Calculated properties

A surface Hf atom (bonded to 6 O, and to F of the adsorbate; 1.0 Å below the adsorbate-free surface's top heavy atom) beside reacted HF (split into F (on Hf) and H (on O)) on hydroxylated monoclinic HfO2(001), with 7.6 bridging OH per nm² (coverage 0.95 per nm²) was studied in HSE06 ΔSCF on r²SCAN+rVV10 geometries (remark: its lab check passed, but had no case like this; its calibration, in a metal, may not carry over; other products may be lower; less sure for a transition metal in a compound), where its core-level Hf 4f7/2 binding energy (from the vacuum level of the adsorbate-free surface, calibrated to one measured line) equals 21.84 eV.